At the HSE12 level, Co$_2$Ru$_4$Ni$_6$Cu$_3$ (space group C2/m, #12) (uniaxially strained by -0.75% along [010]) (remark: doubtful) shows a volume of 12.6 Å³ per atom.
At the SevenNet-0 (machine-learned potential) level, TaPd6Bi (space group P4/mmm) shows a volume of 17.0 Å³ per atom.